{"formula": "CoCl adsorbed on Co(0001)", "xc": "rev-vdW-DF2", "minimum Co-Co bond length between adsorbate and surface [Å]": 2.27, "d(Co–Cl) in the adsorbate [Å]": 2.09}